Calculated properties

w-AlN, S_N–S_N complex, charge -1, spin 1/2, about Cs symmetry, nucleus: Al with 3 N at 1.89 to 1.90 Å and 1 S at 2.25 Å, with the most spin
functional: r²SCAN on HSE06 geometries
e²qQ/h of ²⁷Al: 2.21 MHz
Voronoi spin population of the atom: 0.295 electrons

alpha-Al2O3 [R-3c], Hf on Al's site next to La on Al's site, charge +2, spin 1/2, about C1 symmetry, nucleus: Al with 6 O at 1.78 to 2.03 Å, 1.97 Å from the atom with the most spin
functional: DD-PBE0 on HSE06 geometries
e²qQ/h of ²⁷Al: 5.39 MHz
Voronoi spin population of the atom: -0.008 electrons